Computed values

Calculations on gaseous SeMe⁺ (triplet, cation of: methylselenium) with ωB97X-D3(BJ) yield a distance between the selenium and carbon atoms of 1.890 Å.

Calculations on CH3CH2I(a) → CH3CHI(a) + H(a) on the Rh(111) facet with harmonic transition-state theory on r2SCAN+rVV10//rev-vdW-DF2 (remark: the same calculation in rev-vdW-DF2 missed its lab check on barriers; only an estimate, as no saddle converged; the slab's lower magnetic state isn't used; further bonds break past the saddle) yield a log₁₀ of the forward rate constant k_f (s⁻¹) at 200 °C of -1.0, a log₁₀ of the forward rate constant k_f (s⁻¹) at 300 °C of 1.5, a log₁₀ of the forward rate constant k_f (s⁻¹) at 400 °C of 3.3 and a log10 of the reactive sticking probability at 300 °C of -1.3.

Calculations on polar orthorhombic (Pca21) HfO2 with Sr on 3.12% of the cation sites and compensating vacancies on 1.56% of the O sites (stress-free, one quasi-random Hf31SrO63 cell) with r2SCAN+rVV10 yield a volume/cation of 33.36 Å^3 and a mean polar shift of the anions from ideal fluorite positions of 0.282 Å.

Calculations on RuO4 adsorbed on hydroxylated wurtzite ZnO(10-10), with 3.0 terminal OH, 3.0 bridging OH and 3.0 H2O per nm² (coverage 0.75 per nm², intact) with r2SCAN+rVV10 yield an adsorption-induced deformation energy of the surface of 0.02 eV, an adsorbate distortion energy of 0.01 eV, an interaction energy between the deformed adsorbate and the deformed surface of -0.66 eV, an adsorption energy contribution from nonlocal vdW correlation of -0.30 eV, a ZPE change on adsorption of 0.01 eV and an ω_max of the adsorbate (harmonic) of 981 1/cm.